Calculated properties

amorphous-phase HfSiO4, one Ne atom, at one cell's lowest site, centred 3.21 Å from the nearest atom of the undisturbed glass, closest contact Ne to O 3.21 Å
functional: r²SCAN on r²SCAN+rVV10 geometries
remark: not checked against measurements; a learned potential made the glass
solution energy (from the free gas, negative if bound): -0.07 eV

gaseous B(OiPr)2, name: diisopropoxoboron
functional: ωB97M-V without VV10//ωB97X-D3(BJ)
remark: not checked against measurements
mean static electronic polarizability: 15.6 Å³

wurtzite GaN with Hf on 18.8% of the cation sites and compensating vacancies on 6.25% of the cation sites, stress-free, one quasi-random Ga36Hf9N48 cell
functional: LDA
remark: not checked against measurements; functionals disagree widely
electromechanical coupling kt²: 6.4 %

α-cristobalite SiO2(101) surface with 4.9 single silanol groups per nm², band of the Si-O stretch of OH bonded to Si (mixed with the motion of the slab's own bonds; the lower in wavenumber of 2 such; one mode per cell) at the reacting site after the step O-H* + SiPh(OMe)3 → O-SiPh(OMe)2* + MeOH, 1.6 nm² cell
functional: r²SCAN+rVV10
remark: the product may have lower forms
mean length of the stretching bonds: 1.617 Å
Cartesian force constant between the bond's two atoms (along the bond): 27.8 eV/Å²
share of the named motion in the band: 71 %